[r²SCAN+U] hexagonal Mn3SnO8 (P63mc, #186), 600 K: ω at 50% κph accumulation = 79 cm-1, ω at 90% κph accumulation = 206 cm-1
[r²SCAN] rhombohedral Cu2O3 (R-3c, #167), 300 K: ω at 50% κph accumulation = 95 cm-1, ω at 90% κph accumulation = 227 cm-1
[r²SCAN+U] rhombohedral Ca3NiMnO6 (R-3c, #167), 600 K: ω at 50% κph accumulation = 84 cm-1, ω at 90% κph accumulation = 300 cm-1
[r²SCAN+rVV10] cubic Tl2PtCl6 (Fm-3m, #225), 300 K: ω at 50% κph accumulation = 23 cm-1, ω at 90% κph accumulation = 79 cm-1
[r²SCAN+U] TiVO4 (Cm), at 300 K: ω at 50% κph accumulation = 99 cm-1, ω at 90% κph accumulation = 278 cm-1
[r²SCAN+U] trigonal AgNiAuF6 (P-31c, #163), 300 K: ω at 50% κph accumulation = 37 cm-1, ω at 90% κph accumulation = 111 cm-1
[r²SCAN+U+rVV10] beta-TiBr3, 600 K: ω at 50% κph accumulation = 57 cm-1, ω at 90% κph accumulation = 221 cm-1
[r²SCAN] monoclinic AgCuF4 (P21/c, #14), 300 K: ω at 50% κph accumulation = 53 cm-1, ω at 90% κph accumulation = 175 cm-1